Simulation summary

SnSi4C3Ge2 (Imm2) / rev-vdW-DF2 / formation energy 0.23 eV/atom
La2TaNbO8 (P2) / r2SCAN / hole mass (harmonic mean over directions) 1.931 m_e
Mo4MnGaSe8 (F-43m), biaxially strained by -2% in the (111) plane / HSE06 / net magnetic moment 0.29 μB/atom
PdPt3Si4 (P-1), ε = -4.5% along [100], all other strain components zero / SevenNet-0 (machine-learned potential) / energy relative to the unstrained cell 20.79 meV/atom / uniaxial stress, positive in tension -10.32 GPa
B1 cadmium selenide, shear strain of +1.8% between the [110] and [001] directions / PBEsol / density of states within about 0.2 eV of the Fermi level 0.309 states/eV per atom / mean Fermi velocity 4.165 10⁵ m/s / energy relative to the unstrained cell 0.535 meV/atom / shear stress 0.454 GPa
MgCdTe2 (Amm2), ε = +3% along [010], all other strain components zero / PBEsol / median energy of the optical transitions 4.397 eV / energy relative to the unstrained cell 2.564 meV/atom / uniaxial stress, positive in tension 0.899 GPa
Fe3CoNi2 (C2/m) / PBEsol / bulk modulus 192 GPa
NpSbSe (P4/nmm) / PET-OMat-S (machine-learned potential) / lowest optical phonon at the zone centre (negative if imaginary) 57.98 cm⁻¹
YLu5Ru4Ni2 (I4/mmm) / vdW-DF-cx (remark: doubtful: it includes the strain energy of another functional's geometry) / formation energy -0.44 eV/atom
Ca2VO3 (Immm) / PBEsol+DMFT / largest lasting moment of a d shell in the paramagnet 2.928 μB / largest instantaneous moment of a d shell 3.000 μB
Sc4C3 (I-43d), +1.5% biaxial strain in the (001) plane / AM05 / theoretical smallest direct gap 0.314 eV
La2Mn2Al2C (C2/m) / r2SCAN / mean distance from the Mn site to its first shell of neighbours 1.932 Å
MgAg2Mn2O6 (R-3) / rSCAN (remark: doubtful: it includes the strain energy of another functional's geometry) / formation energy -1.72 eV/atom
plutonium trifluoride (P63/mmc) / HISS / theoretical band gap 5.59 eV
C20H10N4S2 (P-1), at 2 GPa / HSE06+D3(BJ) (remark: doubtful: the cell isn't fully relaxed) / theoretical band gap 0.99 eV
EuLiTeF (P4/nmm) / PBEsol / formation energy -2.24 eV/atom
MnFeZrGe2 (I-4m2) / SevenNet-l3i5 (machine-learned potential) / volume 15.3 Å³/atom
Ta2Nb2Ru5 (Immm) / r2SCAN / density of states within about 0.2 eV of the Fermi level 0.814 states/eV per atom / shear modulus (Hill average) 93.49 GPa / Young's modulus (Hill average) 249.8 GPa / Poisson's ratio (Hill average) 0.336 / longitudinal speed of sound in a polycrystal 5.501 km/s / transverse speed of sound in a polycrystal 2.735 km/s
ZrSi2 (P6422) / HSE12s / theoretical band gap 0.00 eV; vs lab value: ZrSi2 (phase not stated): band gap = 0 eV (metallic, no gap)
1T-zirconium ditelluride (P-3m1), -1% [11-20] uniaxial strain / r²SCAN+D3(BJ) / lattice constant a 3.979 Å / lattice constant c 6.720 Å / density 6.282 g/cm³ / mean distance to the nearest neighbour 2.897 Å / shortest distance from Te to its first shell of neighbours 2.897 Å / longest distance from Te to its first shell of neighbours 2.904 Å; vs lab value: unstrained ZrTe2 (P-3m1): density = 6.38 g/cm³; unstrained ZrTe2 (octahedral coordination, P-3m1): a = 3.95, c = 6.63 Å
CsKPdSe2 (Imm2) / PBEsol / hole mass (harmonic mean over directions) 0.906 m_e / shear modulus (Hill average) 11.80 GPa / Young's modulus (Hill average) 31.19 GPa / Poisson's ratio (Hill average) 0.322 / longitudinal speed of sound in a polycrystal 3.007 km/s
TiCr2S6 (C2/m), -0.75% [010] uniaxial strain / TASK / theoretical band gap 0.00 eV
MgAg2TeSe4 (Imma), Imma order with 62% unlike pairs / SCAN+rVV10 (remark: doubtful: it includes the strain energy of another functional's geometry) / energy relative to the Imma order with 46% unlike pairs 9.127 meV/atom
InGa7Se7S (P3m1), +2% biaxial strain in the (0001) plane / HSE06@PBE / theoretical smallest direct gap 1.121 eV
CrFe2Te4 (Cm), on the lattice of CrV2Te4 / PBEsol / net magnetic moment 0.28 μB/atom
Ti3C2N (Immm) / LDA / density of states within about 0.2 eV of the Fermi level 0.271 states/eV per atom
nickel thiophosphate (C2/m), +3% [100] uniaxial strain / HSEsol / net magnetic moment 0.00 μB/atom
TiGeO4 (I-4m2) / r2SCAN / theoretical band gap 2.84 eV
MoAu3 (Pmmn) / EAM (force field) / bulk modulus 155 GPa
hafnium dioxide (Pca21), -1.5% [001] uniaxial strain / mBJ / mean electron effective mass 2.20 m_e
Zr2Pt2Te3Se5 (Pm), -0.8% uniaxial strain along [010] / r²SCAN+rVV10 / density of states within about 0.4 eV of the Fermi level 0.184 states/eV per atom / energy relative to the unstrained cell 0.542 meV/atom / uniaxial stress, positive in tension -0.852 GPa
SrAu2Ga2 (P4/nmm), at 4 GPa / r2SCAN / density of states within about 0.2 eV of the Fermi level 0.406 states/eV per atom